formula	symmetry	case	theory	remark	result
ordered Hf<sub>0.5</sub>Zr<sub>0.5</sub>O<sub>2</sub>	No. 7	Pt substitutional on Hf (PtHf), polar orthorhombic phase, Hf and Zr in alternate (001) planes, charge -1, spin 1/2, about C1 symmetry, nucleus: O with 2 Zr at 1.99 to 2.09 Å and 1 Pt at 2.20 Å, 2.2 Å from the atom with the most spin	hybrid DFT (HSE06)	-	¹⁷O A<sub>iso</sub> -96.2 MHz; ¹⁷O anisotropic HFCC A<sub>aniso</sub> (A∥ = A<sub>iso</sub> + 2A_aniso) -32.4 MHz; ¹⁷O C<sub>Q</sub> -4.10 MHz; η<sub>EFG</sub> 0.47; spin-up minus spin-down electron count in the atom's Voronoi cell 0.196 electrons; atomic s spin population ρ<sub>s</sub> (PAW sphere) 0.012 electrons
monoclinic HfO<sub>2</sub>	-	Lu-Ta pair (LuHf–TaHf), charge +1, spin 1/2, about C1 symmetry, nucleus: O with 3 Hf at 2.03 to 2.16 Å, 2.74 Å from the atom with the most spin	r2SCAN on HSE06 geometries	in a test radical the isotropic part was over 25% off the all-electron value	¹⁷O A<sub>iso</sub> -13.8 MHz; ¹⁷O anisotropic HFCC A<sub>aniso</sub> (A∥ = A<sub>iso</sub> + 2A_aniso) -13.6 MHz
monoclinic Ga<sub>2</sub>O<sub>3</sub>	-	Be-Mg pair (BeGa–MgGa), charge -1, spin 1/2, on the Ga site with 4 O at a mean 1.84 Å and the Ga site with 6 O at a mean 2.00 Å, about C1 symmetry, nucleus: O with 1 Be at 1.66 Å and 2 Ga at 1.93 Å, 2.63 Å from the atom with the most spin	PBEsol on HSE06 geometries	-	¹⁷O A<sub>iso</sub> -4.31 MHz; ¹⁷O anisotropic HFCC A<sub>aniso</sub> (A∥ = A<sub>iso</sub> + 2A_aniso) -14.3 MHz; ¹⁷O C<sub>Q</sub> 3.86 MHz; spin-up minus spin-down electron count in the atom's Voronoi cell 0.093 electrons
m-ZrO<sub>2</sub>	-	C-Ta pair (CO–TaZr), charge 0, spin 1/2, on the O site with 4 Zr at a mean 2.21 Å, about C1 symmetry, nucleus: O with 4 Zr at 2.15 to 2.27 Å, 2.76 Å from the atom with the most spin	DD-PBE0 on HSE06 geometries	this charge is never the stable one	¹⁷O A<sub>iso</sub> -4.55 MHz; ¹⁷O anisotropic HFCC A<sub>aniso</sub> (A∥ = A<sub>iso</sub> + 2A_aniso) -3.32 MHz; ¹⁷O C<sub>Q</sub> -0.73 MHz; spin-up minus spin-down electron count in the atom's Voronoi cell 0.020 electrons
alpha-quartz GeO<sub>2</sub>	No. 152	Al-Si pair (AlGe–SiGe), charge +1, spin 1, about C1 symmetry, nucleus: O with 1 Si at 1.60 Å and 1 Ge at 1.76 Å, 5.33 Å from the atom with the most spin	r2SCAN on HSE06 geometries	in a test radical the isotropic part was over 25% off the all-electron value	¹⁷O A<sub>iso</sub> -3.95 MHz; ¹⁷O anisotropic HFCC A<sub>aniso</sub> (A∥ = A<sub>iso</sub> + 2A_aniso) -7.73 MHz
alpha-quartz SiO2	P3221	Sn on Si's site next to interstitial Li, charge 0, spin 1/2, about C1 symmetry, nucleus: O with 1 Si at 1.59 Å and 1 Sn at 1.97 Å, 1.97 Å from the atom with the most spin	r2SCAN on HSE06 geometries	in a test radical the isotropic part was over 25% off the all-electron value	¹⁷O A<sub>iso</sub> -118 MHz; ¹⁷O anisotropic HFCC A<sub>aniso</sub> (A∥ = A<sub>iso</sub> + 2A_aniso) -22.7 MHz
zircon-type HfSiO<sub>4</sub>	-	P-Y pair (PSi–YHf), charge -1, spin 1/2, about C1 symmetry, nucleus: O with 1 P at 1.58 Å, 1 Hf at 2.24 Å and 1 Y at 2.32 Å, 1.58 Å from the atom with the most spin	DD-PBE0 on HSE06 geometries	this charge is never the stable one	¹⁷O A<sub>iso</sub> -8.21 MHz; ¹⁷O anisotropic HFCC A<sub>aniso</sub> (A∥ = A<sub>iso</sub> + 2A_aniso) -3.29 MHz; ¹⁷O C<sub>Q</sub> -5.66 MHz; spin-up minus spin-down electron count in the atom's Voronoi cell 0.017 electrons
corundum (Al<sub>2</sub>O<sub>3</sub>)	-	C-Ga pair (CAl–GaAl), charge +2, spin 1/2, about C1 symmetry, nucleus: O with 3 Al at 1.77 to 1.87 Å, 2.74 Å from the atom with the most spin	DD-PBE0 on HSE06 geometries	-	¹⁷O A<sub>iso</sub> -3.91 MHz; ¹⁷O anisotropic HFCC A<sub>aniso</sub> (A∥ = A<sub>iso</sub> + 2A_aniso) -3.18 MHz; ¹⁷O C<sub>Q</sub> 3.83 MHz; spin-up minus spin-down electron count in the atom's Voronoi cell 0.016 electrons
cubic Y<sub>2</sub>O<sub>3</sub>	-	Si-vacancy pair (SiY–VO), charge +2, spin 1/2, on the Y site with 6 O at a mean 2.28 Å, about C1 symmetry, nucleus: O with 4 Y at 2.19 to 2.34 Å, 2.19 Å from the atom with the most spin	DD-PBE0 on HSE06 geometries	-	¹⁷O A<sub>iso</sub> -19.9 MHz; ¹⁷O anisotropic HFCC A<sub>aniso</sub> (A∥ = A<sub>iso</sub> + 2A_aniso) -4.65 MHz; spin-up minus spin-down electron count in the atom's Voronoi cell 0.072 electrons
anatase (TiO<sub>2</sub>)	-	Mg-N pair (MgTi–NO), charge 0, spin 1/2, about Cs symmetry, nucleus: O with 1 N at 1.36 Å and 3 Ti at 2.06 to 2.60 Å, 1.36 Å from the atom with the most spin	DD-PBE0 on HSE06 geometries	-	¹⁷O A<sub>iso</sub> -26.6 MHz; ¹⁷O anisotropic HFCC A<sub>aniso</sub> (A∥ = A<sub>iso</sub> + 2A_aniso) -53.3 MHz; ¹⁷O C<sub>Q</sub> -9.92 MHz; spin-up minus spin-down electron count in the atom's Voronoi cell 0.297 electrons
MgO	Fm-3m	F on O's site next to a vacancy of Mg, charge 0, spin 1/2, about C4v symmetry, nucleus: O with 5 Mg at 2.01 to 2.06 Å, 3.06 Å from the atom with the most spin, mean of 4 alike	PBEsol on HSE06 geometries	HSE06, which gave the structure, may spread the hole too far	¹⁷O A<sub>iso</sub> -1.45 MHz; ¹⁷O anisotropic HFCC A<sub>aniso</sub> (A∥ = A<sub>iso</sub> + 2A_aniso) -7.17 MHz; ¹⁷O C<sub>Q</sub> 1.08 MHz; spin-up minus spin-down electron count in the atom's Voronoi cell 0.046 electrons